{"compound": "Ag5Se4", "space_group": "I4/m, tetragonal", "system": "antimony atom occupying a silver lattice site (Sb_Ag) (6-fold site), 1 of 15 replaced", "method": "DFT (PBEsol)", "substitutional energy [eV]": -0.49}
{"compound": "Co5Al3", "space_group": "Cmmm, orthorhombic", "method": "DFT-LDA", "mean density of states in a window of roughly ±0.4 eV centred on EF [states/eV per atom]": 0.935, "DOS spin polarization near EF [%]": -40.39, "maximum spin magnetic moment on a single atom [μ_B]": 1.569}